First-principles data

| crystal | system | theory | remark | result |
|---|---|---|---|---|
| unpassivated, adsorbate-free Si(001) surface, 2×1 | reaction AsH3(g) → AsH2* + H* (dissociative adsorption) at facing atoms of two dimer rows (bare Si and bare Si), in-plane supercell area 2.36 nm² | r²SCAN+rVV10 | not checked against measurements | reactant adsorption energy (negative if bound) -1.01 eV |
| α-quartz SiO$_{2}$(0001) with a geminal silanol density of 9.7 nm⁻² | etch step (*O)SiF3 + MeOH(g) → *OH + SiF3(OCH3)(g) (MeOH breaking the last Si-O back bond; once the site has reacted with 1 HF), A$_{cell}$ = 1.44 nm² | HSE06-D3(BJ)//r²SCAN+rVV10 | not checked against measurements | E$_{ads}$ of the reactant (negative if bound) -0.56 eV; ΔE (separated reactants → separated products) 0.30 eV; energy of the separated products relative to the separated reactants for the best site found 0.05 eV; reaction energy before product desorption (relative to isolated reactants) -0.02 eV |
| clean Ge(111)-(2×2) adatom reconstruction | reaction BH3(g) → BH2* + H* (dissociative adsorption; BH2 goes to the Ge rest atom and H to the Ge adatom) at an adatom and the nearest rest atom (bare Ge and bare Ge), in-plane supercell area 1.66 nm² | r²SCAN+rVV10 | not checked against measurements | reactant adsorption energy (negative if bound) -1.26 eV |
| otherwise H-covered 4H-SiC(000-1) with bilayer steps | reaction SiH3CH3(g) → SiH2CH3* + H* (dissociative adsorption; SiH2CH3 goes to the C atom and H to the Si atom) at an atom of a step's edge and a top atom bonded to it (bare Si and bare C), 2.62 nm² cell | ωB97M-V//r²SCAN+rVV10 | not checked against measurements | reactant adsorption energy (negative if bound) -0.55 eV; energy change on going from the separated reactants to the product -3.33 eV |
| pristine monoclinic HfO$_{2}$($\bar{1}$11) | ligand transfer O* + Hhfac → O-H* + hfac*, which hands hfac to a top Hf atom (originally bonded to 6 O), 1.31 nm² slab cell | RPBE//r²SCAN+rVV10 | not checked against measurements | reactant adsorption energy before reaction (negative means binding) 0.66 eV; energy change from the separated reactants to the product -0.36 eV; reaction energy (from the separated reactants to the product, in the surface's lowest form found) -0.86 eV |
| hydroxylated alpha-Al$_{2}$O$_{3}$ (0001) surface with 15.3 bridging OH groups per square nanometre | reaction O-H* + RuCp2 → O-Ru(C5H5)* + CpH (first ligand exchange), in-plane supercell area 1.37 nm² | r²SCAN+rVV10 | not checked against measurements | reactant adsorption energy (negative if bound) -0.83 eV; ΔE$_{rxn}$ from the separated reactants to the separated products 1.69 eV; overall reaction energy at the best site found, separated reactants to separated products 1.46 eV; energy of the adsorbed products relative to the separated reactants, before desorption 2.53 eV |
| β-Si$_{3}$N$_{4}$(0001) with 6.0 surface NH$_{2}$ and 6.0 surface NH species per square nanometre | reaction N-H* + SiH2(NEt2)2 → N-SiH2(NEt2)* + HNEt2 (first ligand exchange), in-plane supercell area 1.50 nm² | rev-vdW-DF2//r²SCAN+rVV10 | not checked against measurements | reactant adsorption energy (negative if bound) -0.56 eV; ΔE$_{rxn}$ from the separated reactants to the separated products -0.40 eV; overall reaction energy at the best site found, separated reactants to separated products -0.43 eV; energy of the adsorbed products relative to the separated reactants, before desorption -0.70 eV; ΔE$_{des}$ of the gaseous product 0.29 eV |
| H-terminated AlN(0001) | reaction NH3(g) + H* → NH2* + H2(g) (exchange with a surface group; the molecule's H atom bonds to the surface group's H atom, and the rest of the molecule stays on the surface) at a surface Al atom, θ(H) = 3/4, in-plane cell area 1.00 nm² | r²SCAN+rVV10 | not checked against measurements | reactant adsorption energy (negative if bound) -2.74 eV; ΔE$_{rxn}$ from the separated reactants to the separated products -1.56 eV; energy of the adsorbed products relative to the separated reactants, before desorption -1.95 eV; ΔE$_{des}$ of the gaseous product 0.39 eV |